Simulation summary

tetragonal BaF5La (space group P4/mmm, #123) was studied in DFT-r2SCAN, where its V/N equals 16 Å³ per atom.
Within r2SCAN+rVV10, monoclinic Br4Cl2ThTl2 (space group C2/m, #12) is found to have a V/N of 33 Å³ per atom.
Within DFT-r2SCAN, monoclinic La2N5TaV (space group P21, #4) is found to have a V/N of 14 Å³ per atom.
Within DFT-r2SCAN, orthorhombic Co5ScZn7 (space group Imm2, #44) is found to have a V/N of 13 Å³ per atom.